Calculated properties

| crystal | space group | system | theory | result | lab value |
|---|---|---|---|---|---|
| GaAlNP | P3m1, No. 156 | under uniaxial strain of -1% in the [11-20] direction | GGA-PBEsol | min. optical phonon freq. at Γ (imag. as negative) 109.0 cm^-1 | - |
| HfZr₂CN₂ | P3m1, No. 156 | - | MACE-MPA-0 (machine-learned potential) | min. optical phonon freq. at Γ (imag. as negative) 106.5 cm^-1 | - |
| HfZrSe4 | P-3m1 | +2% biaxial strain in the (0001) plane | PBE+D3(BJ) | min. optical phonon freq. at Γ (imag. as negative) 25.75 cm^-1 | - |
| ScZnAlO4 | R3m | - | GGA-PBEsol | min. optical phonon freq. at Γ (imag. as negative) 107.0 cm^-1 | - |
| AlSb | Pmmn | +1.6% biaxial strain in the (100) plane | GGA-PBE | min. optical phonon freq. at Γ (imag. as negative) 24.97 cm^-1 | - |
| Li₂ZnO₂ | P2₁/c, No. 14 | - | MACE-MPA-0 (machine-learned potential) | min. optical phonon freq. at Γ (imag. as negative) 34.81 cm^-1 | - |
| BaSnTi₂O₆ | Pmm2, No. 25 | - | GGA-PBEsol | min. optical phonon freq. at Γ (imag. as negative) -94.83 cm^-1 | - |
| ZrCrN₂ | P4/mmm, No. 123 | - | MACE-MPA-0 (machine-learned potential) | min. optical phonon freq. at Γ (imag. as negative) 128.6 cm^-1 | - |
| NiAs-type titanium arsenide | P6₃/mmc, No. 194 | -0.8% (0001) biaxial strain | PET-MAD-S 1.6 (machine-learned potential) | min. optical phonon freq. at Γ (imag. as negative) 187.7 cm^-1 | - |
| ZnAsS | Pnma, No. 62 | - | PET-OMat-S (machine-learned potential) | min. optical phonon freq. at Γ (imag. as negative) 30.67 cm^-1 | - |
| titanium diselenide | - | free-standing 2D crystal | WC | min. optical phonon freq. at Γ (imag. as negative) 120.0 cm^-1 | - |
| Sc2O3 | R-3c | -3% uniaxial strain along [1-100] | rigid-ion Morse (force field) | min. optical phonon freq. at Γ (imag. as negative) 260.8 cm^-1 | - |
| GaBP₂ | R3m, No. 160 | - | PBEsol+D3 | min. optical phonon freq. at Γ (imag. as negative) 116.8 cm^-1 | - |
| Sn₂ZnF₆ | Immm, No. 71 | - | PET-MAD-S 1.6 (machine-learned potential) | min. optical phonon freq. at Γ (imag. as negative) -104.8 cm^-1 | - |
| Lu₂CuGa₈ | P4/mmm, No. 123 | - | PET-OMat-S (machine-learned potential) | min. optical phonon freq. at Γ (imag. as negative) 53.93 cm^-1 | - |
| half-Heusler YNiBi | F-43m | -3% biaxial strain in the (001) plane | r2SCAN+rVV10 | min. optical phonon freq. at Γ (imag. as negative) 147.5 cm^-1 | - |
| alpha-SnO | P4/nmm | -1.6% biaxial strain in the (100) plane | PBE+D3(BJ) | min. optical phonon freq. at Γ (imag. as negative) 111.5 cm^-1 | - |
| Ag₂I₃ | R-3c, No. 167 | - | GFN1-xTB (tight binding) | min. optical phonon freq. at Γ (imag. as negative) -47.32 cm^-1 | - |
| In₃Al₂NP₄ | R3m, No. 160 | - | PET-OMAD-S (machine-learned potential) | min. optical phonon freq. at Γ (imag. as negative) 40.09 cm^-1 | - |
| Sc₂BN₃ | C2/m, No. 12 | - | PET-OMAD-S (machine-learned potential) | min. optical phonon freq. at Γ (imag. as negative) -463.1 cm^-1 | - |
| WMoSe2Te2 | P-6m2 | -1.5% biaxial strain in the (0001) plane | PBE+D3(BJ) | min. optical phonon freq. at Γ (imag. as negative) 31.32 cm^-1 | - |
| lead fluoride | Fm-3m, No. 225 | under +1.5% shear between [110] and [001] | GGA-PBE | min. optical phonon freq. at Γ (imag. as negative) 90.41 cm^-1; relative permittivity εr (electronic contribution, averaged over directions) 3.291; direction-averaged n(0) 1.814 | unstrained PbF2 (cubic, Fm-3m): refractive index 1.73 (at 2000 nm); unstrained PbF2 (fluorite, Fm-3m): electronic permittivity 2.9 (approximate value) |
| LiPbSi | P6₃/mmc, No. 194 | keeping the LiPbGe lattice | r²SCAN | min. optical phonon freq. at Γ (imag. as negative) 41.97 cm^-1 | - |
| Mn₃Ni₂AgP₃ | Amm2, No. 38 | - | MACE-MPA-0 (machine-learned potential) | min. optical phonon freq. at Γ (imag. as negative) 76.53 cm^-1 | - |
| graphite (carbon) | P6₃/mmc, No. 194 | -2.4% (0001) biaxial strain | LDA | min. optical phonon freq. at Γ (imag. as negative) 46.98 cm^-1 | - |
| Ti2CoCuSn2 | P3m1 | - | PET-OMat-S (machine-learned potential) | min. optical phonon freq. at Γ (imag. as negative) 93.70 cm^-1 | - |
| HfSSe | P-3m1, No. 164 | - | PBE+D3(BJ) | min. optical phonon freq. at Γ (imag. as negative) 24.69 cm^-1 | - |
| Bi₂Te₂Se | - | free-standing 2D crystal | GGA-PBE | min. optical phonon freq. at Γ (imag. as negative) 34.40 cm^-1 | - |
| scandium niobate | P-4m2, No. 115 | under 3 GPa pressure | PET-OMat-S (machine-learned potential) | min. optical phonon freq. at Γ (imag. as negative) -126.2 cm^-1 | - |
| Ga₃PAs₂ | P3m1, No. 156 | - | GGA-PBE | min. optical phonon freq. at Γ (imag. as negative) 56.32 cm^-1 | - |
| ScBN₂ | Pmma, No. 51 | - | rVV10 | min. optical phonon freq. at Γ (imag. as negative) -103.6 cm^-1 | - |
| CdI2-type hafnium diselenide | - | +1% (0001) biaxial strain | MACE-MPA-0+D3(BJ) (machine-learned potential) | min. optical phonon freq. at Γ (imag. as negative) 117.4 cm^-1 | - |